{"formula": "Al5 In3 N8", "sg": "P3m1", "case": "+4.5% uniaxial strain along [0001]", "xc": "PBEsol", "volume [Å³/atom]": 12.6}
{"formula": "Cd1 O2 Pd1", "sg": "P4/mmm", "xc": "PBEsol", "lowest optical phonon at the zone centre (negative if imaginary) [cm⁻¹]": -203.4}
{"formula": "Co2 Ni1 Sn6", "sg": "P-3m1", "xc": "LDA", "remark": "without LO-TO splitting", "top optical phonon [cm-1]": 221}
{"formula": "GaPN2O", "sg": "Cm", "case": "-1.5% biaxial strain in the (001) plane", "xc": "SevenNet-0 (machine-learned potential)", "volume [Å³/atom]": 12.0}
{"formula": "Hf1 Mo1 N2", "sg": "P-6m2", "case": "+2% biaxial strain in the (0001) plane", "xc": "PBE", "calculated band gap [eV]": 0.00}
{"formula": "Pb3 S2 Se1", "sg": "P-3m1", "xc": "HSE06", "calculated smallest direct gap [eV]": 0.898}
{"formula": "In1 N3 Sc2", "sg": "P-3m1", "case": "at 3 GPa", "xc": "SevenNet-l3i5 (machine-learned potential)", "lowest optical phonon at the zone centre (negative if imaginary) [cm⁻¹]": 119.1}
{"formula": "Co2Ni9ZnO16", "sg": "P-4m2", "xc": "PBE+U", "lattice constant a [Å]": 5.850, "lattice constant c [Å]": 8.322}